Computed values

CaAuCdIn (space group Cmc2_1, no. 36); DFT-r2SCAN; CIE 1976 lightness: 80; a* value: -1; b* coordinate in CIELAB colour space: -5; metric chroma C*_ab: 5
Ca5Ag2Ga (space group I4/mcm, no. 140); DFT-r2SCAN (remark: metallic, and in good metals electrons carry most of the heat); K/G: 2.19; P-wave velocity V_P: 3.93 km s⁻¹; S-wave velocity V_S: 2.10 km s⁻¹; v_m: 2.34 km s⁻¹; Debye temperature T_D: 226 K; minimal lattice thermal conductivity (k_min): 0.48 W/mK
GeSi7O16 (space group P3_121, no. 152); DFT-r2SCAN; G: 40.9 GPa; E: 91.8 GPa; Poisson ratio: 0.12; mass per unit volume: 2.86 g/cm^3; hydrostatic bulk modulus: 40.0 GPa; universal anisotropic index: 0.90
La4Cu2Au5 (space group P2/m, no. 10); DFT-r2SCAN; unscreened free-carrier plasma energy ħω_p: 3.53 eV; smallest eigenvalue of the unscreened plasma frequency tensor: 3.20 eV; ħω of the lowest plasmon: 11.46 eV; Q_LSP (−ε′/ε″) at 633 nm: 0.61; solar absorptivity of the opaque material: 38 %; luminous transmittance of a 10 nm thick film: 41 %